According to PBEsol on HSE06 geometries, substitutional carbon on the nitrogen site next to a nitrogen vacancy in 2H-AlN (charge +3, spin 1/2, about Cs symmetry, nucleus: N with 4 Al at 1.80 to 1.92 Å, 3.1 Å from the atom with the most spin, mean of 2 alike) has a ¹⁴N Fermi contact hyperfine constant of -0.18 MHz, an axial part b of the ¹⁴N hyperfine interaction (A∥ = a_iso + 2b) of 1.02 MHz, a C_Q(¹⁴N) of -0.41 MHz and a Voronoi atomic spin population ρ of 0.016 electrons.
According to harmonic transition-state theory on RPBE//rev-vdW-DF2, the reaction cyclo[CCHCH(O)CHCHCH]* → cyclo[CCCH(O)CHCHCH]* + H* on Rh(211) has a log10 of the forward rate coefficient in s⁻¹ at 200 °C of 10.7, a log10 of the forward rate coefficient in s⁻¹ at 300 °C of 11.1, a log10 of the forward rate coefficient in s⁻¹ at 400 °C of 11.5 and a log10 of the reverse rate coefficient in s⁻¹ per surface site at 300 °C, for unit coverages of the reacting species of 8.2.
At the HISS level, an O vacancy holding one H in amorphous Ga-Zn oxide (Ga:Zn = 1:1) (remark: a learned potential made the glass; not checked against measurements; some of its traps are shallow in r2SCAN, and may ionise in a larger cell) shows a site-to-site standard deviation of the +1/-1 thermodynamic transition level of 0.29 eV and a SD of the (+1/-1) CTL over sites, with any downhill hop taken in both charge states of 0.28 eV.
At the r2SCAN with semicore states level, a Zn atom (bonded to 4 O at 1.96 to 2.04 Å) in amorphous indium gallium zinc oxide with an atomic ratio of In:Ga:Zn = 2:1:2 (defect-free, quenched sample 3) (remark: such values missed their lab check; a learned potential made the glass) shows a ⁶⁷Zn quadrupole coupling constant (C_Q) of 11.3 MHz.